[r²SCAN-D4//PBE0-D3(BJ)] gaseous CoCl2(CO) (remark: a ground state's spin is unsure): broken-symmetry doublet–quartet energy difference, E(BS doublet) − E(quartet) = -2.8 kJ mol⁻¹
[DD-PBE0] N_O defect in melt-quenched amorphous InGaZnO4 (quench rate: 3 K/ps), threefold O site in the pristine host with Ga at 1.84 Å and In at 2.06 and 2.12 Å, EF = EC, ½N2 and ½O2 as references (remark: a learned potential made the glass; not checked against measurements, and a related check on crystals missed; one site in one model): E^f (q = +1) = 6.16 eV, E^f (q = -1) = 3.30 eV